According to detailed balance with unit sticking on RPBE//rev-vdW-DF2, NH3 adsorbed on W(110) (remark: the same calculation in rev-vdW-DF2 missed its lab check on binding energies) has a log10 of the desorption rate constant in s⁻¹ (200 °C) of 8.3, a log10 of the desorption rate constant in s⁻¹ (300 °C) of 9.5 and a log10 of the desorption rate constant in s⁻¹ (400 °C) of 10.3.

At the detailed balance with unit sticking on optB88-vdW//rev-vdW-DF2 level, AlH2(Me-amd) adsorbed on Al-terminated RuAl(100) (Me-amd: N,N'-dimethylacetamidinate) (remark: the same calculation in rev-vdW-DF2 missed its lab check on binding energies) shows a log10 of the desorption rate constant in s⁻¹ (200 °C) of -5.6, a log10 of the desorption rate constant in s⁻¹ (300 °C) of -1.1 and a log10 of the desorption rate constant in s⁻¹ (400 °C) of 2.0.

According to detailed balance with unit sticking on rev-vdW-DF2, Al(iPr-amd)Cl2 adsorbed on Al-terminated θ-CuAl2(001) (iPr-amd: N,N'-diisopropylacetamidinate) (remark: this method missed its lab check on binding energies) has a log10 of the desorption rate constant in s⁻¹ (200 °C) of 8.4, a log10 of the desorption rate constant in s⁻¹ (300 °C) of 10.7 and a log10 of the desorption rate constant in s⁻¹ (400 °C) of 12.3.

According to detailed balance with unit sticking on optB88-vdW//rev-vdW-DF2, Al(Me-amd)I2 adsorbed on Al/Ir-terminated IrAl(110) (Me-amd: N,N'-dimethylacetamidinate) (remark: the same calculation in rev-vdW-DF2 missed its lab check on binding energies; an adsorbate has partly split; some starts fell apart, so it may be short-lived) has a log10 of the desorption rate constant in s⁻¹ (200 °C) of -5.5, a log10 of the desorption rate constant in s⁻¹ (300 °C) of -0.9 and a log10 of the desorption rate constant in s⁻¹ (400 °C) of 2.4.

At the detailed balance with unit sticking on r2SCAN+rVV10//rev-vdW-DF2 level, cyclo[CH₂CH₂CH₂CH₂CH₂CH₂]* on Rh(211) (remark: the same calculation in rev-vdW-DF2 missed its lab check on binding energies; the slab's lower magnetic state isn't used) shows a log10 of the desorption rate constant in s⁻¹ (200 °C) of 4.8, a log10 of the desorption rate constant in s⁻¹ (300 °C) of 6.7 and a log10 of the desorption rate constant in s⁻¹ (400 °C) of 7.9.

According to detailed balance with unit sticking on RPBE//rev-vdW-DF2, CH₂CCHC(CH₂)OH on the Sc/Si-terminated ScSi(010) surface (c < a < b setting) (remark: the same calculation in rev-vdW-DF2 missed its lab check on binding energies) has a log10 of the desorption rate constant in s⁻¹ (200 °C) of 0.7, a log10 of the desorption rate constant in s⁻¹ (300 °C) of 3.8 and a log10 of the desorption rate constant in s⁻¹ (400 °C) of 6.0.

According to detailed balance with unit sticking on rev-vdW-DF2, HCHO/Mo(111) (remark: this method missed its lab check on binding energies) has a log10 of the desorption rate constant in s⁻¹ (200 °C) of -5.7, a log10 of the desorption rate constant in s⁻¹ (300 °C) of -1.8 and a log10 of the desorption rate constant in s⁻¹ (400 °C) of 0.9.

According to detailed balance with unit sticking on r2SCAN+rVV10//rev-vdW-DF2, adsorbed SiF₃I on Si–Ti-terminated C54-TiSi₂(131) (lattice constants ordered a < b < c) (remark: the same calculation in rev-vdW-DF2 missed its lab check on binding energies) has a log10 of the desorption rate constant in s⁻¹ (200 °C) of 6.9, a log10 of the desorption rate constant in s⁻¹ (300 °C) of 8.4 and a log10 of the desorption rate constant in s⁻¹ (400 °C) of 9.5.

According to detailed balance with unit sticking on optB88-vdW//rev-vdW-DF2, AlH(CH₃)Br on the Al-terminated (110) surface of Al₃Ti (remark: the same calculation in rev-vdW-DF2 missed its lab check on binding energies) has a log10 of the desorption rate constant in s⁻¹ (200 °C) of -1.1, a log10 of the desorption rate constant in s⁻¹ (300 °C) of 2.1 and a log10 of the desorption rate constant in s⁻¹ (400 °C) of 4.3.

At the detailed balance with unit sticking on RPBE//rev-vdW-DF2 level, AlH2Br adsorbed on Al-terminated Al3Ta(110) (remark: the same calculation in rev-vdW-DF2 missed its lab check on binding energies) shows a log10 of the desorption rate constant in s⁻¹ (200 °C) of 0.4, a log10 of the desorption rate constant in s⁻¹ (300 °C) of 3.3 and a log10 of the desorption rate constant in s⁻¹ (400 °C) of 5.4.

According to detailed balance with unit sticking on r2SCAN+rVV10//rev-vdW-DF2, CH₃OH adsorbed on Al-terminated γ-TiAl(110) (remark: the same calculation in rev-vdW-DF2 missed its lab check on binding energies; the slab's lower magnetic state isn't used) has a log10 of the desorption rate constant in s⁻¹ (200 °C) of 8.0, a log10 of the desorption rate constant in s⁻¹ (300 °C) of 9.3 and a log10 of the desorption rate constant in s⁻¹ (400 °C) of 10.2.

At the detailed balance with unit sticking on r2SCAN+rVV10//rev-vdW-DF2 level, NiCp(NO) adsorbed on Ni/Si-terminated NiSi(111) (remark: the same calculation in rev-vdW-DF2 missed its lab check on binding energies) shows a log10 of the desorption rate constant in s⁻¹ (200 °C) of -16.7, a log10 of the desorption rate constant in s⁻¹ (300 °C) of -10.8 and a log10 of the desorption rate constant in s⁻¹ (400 °C) of -6.6.

At the detailed balance with unit sticking on RPBE//rev-vdW-DF2 level, CH₂CNH adsorbed on Si-terminated IrSi(011) (axes b < a < c) (remark: the same calculation in rev-vdW-DF2 missed its lab check on binding energies) shows a log10 of the desorption rate constant in s⁻¹ (200 °C) of 2.4, a log10 of the desorption rate constant in s⁻¹ (300 °C) of 5.3 and a log10 of the desorption rate constant in s⁻¹ (400 °C) of 7.2.

At the detailed balance with unit sticking on rev-vdW-DF2 level, CH₃CCH on the Si-terminated (101̄2) surface of TaSi₂ (remark: this method missed its lab check on binding energies) shows a log10 of the desorption rate constant in s⁻¹ (200 °C) of -8.1, a log10 of the desorption rate constant in s⁻¹ (300 °C) of -3.6 and a log10 of the desorption rate constant in s⁻¹ (400 °C) of -0.5.

According to detailed balance with unit sticking on RPBE//rev-vdW-DF2, AlF₂I adsorbed on the Al/Ni-terminated NiAl(110) surface (remark: the same calculation in rev-vdW-DF2 missed its lab check on binding energies; a bond is so stretched that an adsorbate may be little more than its pieces) has a log10 of the desorption rate constant in s⁻¹ (200 °C) of 6.1, a log10 of the desorption rate constant in s⁻¹ (300 °C) of 8.0 and a log10 of the desorption rate constant in s⁻¹ (400 °C) of 9.2.

According to detailed balance with unit sticking on optB88-vdW//rev-vdW-DF2, SiF₂I₂ adsorbed on CsCl-type RuSi(110) with Ru/Si termination (remark: the same calculation in rev-vdW-DF2 missed its lab check on binding energies; an adsorbed state has a lower form, perhaps behind a barrier) has a log10 of the desorption rate constant in s⁻¹ (200 °C) of 8.4, a log10 of the desorption rate constant in s⁻¹ (300 °C) of 9.9 and a log10 of the desorption rate constant in s⁻¹ (400 °C) of 10.8.

According to detailed balance with unit sticking on RPBE//rev-vdW-DF2, CO/Ru(101̄1) (remark: the same calculation in rev-vdW-DF2 missed its lab check on binding energies) has a log10 of the desorption rate constant in s⁻¹ (200 °C) of -0.9, a log10 of the desorption rate constant in s⁻¹ (300 °C) of 2.0 and a log10 of the desorption rate constant in s⁻¹ (400 °C) of 4.0.

At the detailed balance with unit sticking on rev-vdW-DF2 level, CH₃CCH/Ir(111) (remark: this method missed its lab check on binding energies) shows a log10 of the desorption rate constant in s⁻¹ (200 °C) of -14.1, a log10 of the desorption rate constant in s⁻¹ (300 °C) of -8.6 and a log10 of the desorption rate constant in s⁻¹ (400 °C) of -4.8.

At the detailed balance with unit sticking on r2SCAN+rVV10//rev-vdW-DF2 level, HCl adsorbed on Si-terminated PtSi(011) (axes b < a < c) (remark: the same calculation in rev-vdW-DF2 missed its lab check on binding energies) shows a log10 of the desorption rate constant in s⁻¹ (200 °C) of 11.6, a log10 of the desorption rate constant in s⁻¹ (300 °C) of 11.9 and a log10 of the desorption rate constant in s⁻¹ (400 °C) of 12.1.

At the detailed balance with unit sticking on RPBE//rev-vdW-DF2 level, CH2NH adsorbed on Al/Sc-terminated Al3Sc(111) (remark: the same calculation in rev-vdW-DF2 missed its lab check on binding energies) shows a log10 of the desorption rate constant in s⁻¹ (200 °C) of 4.2, a log10 of the desorption rate constant in s⁻¹ (300 °C) of 6.5 and a log10 of the desorption rate constant in s⁻¹ (400 °C) of 8.1.

At the detailed balance with unit sticking on optB88-vdW//rev-vdW-DF2 level, HI adsorbed on Si-terminated tetragonal MoSi2(112) (remark: the same calculation in rev-vdW-DF2 missed its lab check on binding energies; some starts fell apart, so it may be short-lived) shows a log10 of the desorption rate constant in s⁻¹ (200 °C) of 11.0, a log10 of the desorption rate constant in s⁻¹ (300 °C) of 11.6 and a log10 of the desorption rate constant in s⁻¹ (400 °C) of 11.9.

At the detailed balance with unit sticking on r2SCAN+rVV10//rev-vdW-DF2 level, CoCl2 adsorbed on Al/Co-terminated CoAl(110) (remark: the same calculation in rev-vdW-DF2 missed its lab check on binding energies; the energy of spin polarization is rev-vdW-DF2's; the slab's lower magnetic state isn't used) shows a log10 of the desorption rate constant in s⁻¹ (200 °C) of -7.7, a log10 of the desorption rate constant in s⁻¹ (300 °C) of -3.4 and a log10 of the desorption rate constant in s⁻¹ (400 °C) of -0.4.

According to detailed balance with unit sticking on optB88-vdW//rev-vdW-DF2, PH3 adsorbed on Co(0001) (remark: the same calculation in rev-vdW-DF2 missed its lab check on binding energies; some starts fell apart, so it may be short-lived) has a log10 of the desorption rate constant in s⁻¹ (200 °C) of 2.4, a log10 of the desorption rate constant in s⁻¹ (300 °C) of 4.6 and a log10 of the desorption rate constant in s⁻¹ (400 °C) of 6.1.

According to detailed balance with unit sticking on RPBE//rev-vdW-DF2, MoO₂Br on the Si-terminated (110) surface of Mo₃Si (remark: the same calculation in rev-vdW-DF2 missed its lab check on binding energies) has a log10 of the desorption rate constant in s⁻¹ (200 °C) of -10.6, a log10 of the desorption rate constant in s⁻¹ (300 °C) of -5.4 and a log10 of the desorption rate constant in s⁻¹ (400 °C) of -1.8.

At the detailed balance with unit sticking on RPBE//rev-vdW-DF2 level, C₂H₂ on the Si-terminated (111) surface of NiSi₂ (remark: the same calculation in rev-vdW-DF2 missed its lab check on binding energies) shows a log10 of the desorption rate constant in s⁻¹ (200 °C) of 4.4, a log10 of the desorption rate constant in s⁻¹ (300 °C) of 6.7 and a log10 of the desorption rate constant in s⁻¹ (400 °C) of 8.2.

At the detailed balance with unit sticking on r2SCAN+rVV10//rev-vdW-DF2 level, SiI3CH3 adsorbed on Si-terminated ZrSi2(021) (axes c < a < b) (remark: the same calculation in rev-vdW-DF2 missed its lab check on binding energies) shows a log10 of the desorption rate constant in s⁻¹ (200 °C) of 10.0, a log10 of the desorption rate constant in s⁻¹ (300 °C) of 11.2 and a log10 of the desorption rate constant in s⁻¹ (400 °C) of 12.0.

According to detailed balance with unit sticking on r2SCAN+rVV10//rev-vdW-DF2, cyclo[C(CH₂)CHCHCHCH]* on Ni-terminated δ-Ni₂Si(100) (b < a < c setting) (remark: the same calculation in rev-vdW-DF2 missed its lab check on binding energies) has a log10 of the desorption rate constant in s⁻¹ (200 °C) of -14.0, a log10 of the desorption rate constant in s⁻¹ (300 °C) of -8.4 and a log10 of the desorption rate constant in s⁻¹ (400 °C) of -4.5.

According to detailed balance with unit sticking on rev-vdW-DF2, MoO₂Cl on the Si-terminated (110) surface of Mo₅Si₃ (remark: this method missed its lab check on binding energies) has a log10 of the desorption rate constant in s⁻¹ (200 °C) of -23.6, a log10 of the desorption rate constant in s⁻¹ (300 °C) of -16.1 and a log10 of the desorption rate constant in s⁻¹ (400 °C) of -10.9.

According to detailed balance with unit sticking on optB88-vdW//rev-vdW-DF2, BH2OC(CH3)(CHC(CH3)(O)) adsorbed on Ni(111) (remark: the same calculation in rev-vdW-DF2 missed its lab check on binding energies) has a log10 of the desorption rate constant in s⁻¹ (200 °C) of 4.3, a log10 of the desorption rate constant in s⁻¹ (300 °C) of 6.9 and a log10 of the desorption rate constant in s⁻¹ (400 °C) of 8.7.